a-La2O3/a-SiO2 interface with a nearby oxygen vacancy, 2.9 Å into the amorphous La2O3 from interface 2, at a site bonded to 4 La by DFT-HSE06 (remark: one site in one model; the glass itself may hold the carrier; includes a wider rearrangement of the stack; the carrier is trapped on other atoms nearby; not converged with the cell's size; this method missed its lab check) => E_t − E_v (+1/0), a-La2O3 4.35 eV, energy from the +1/0 transition level up to the amorphous La2O3 CBM 0.38 eV, E_t − E_v (+1/0), a-SiO2 6.46 eV, energy from the +1/0 transition level up to the amorphous SiO2 CBM 1.01 eV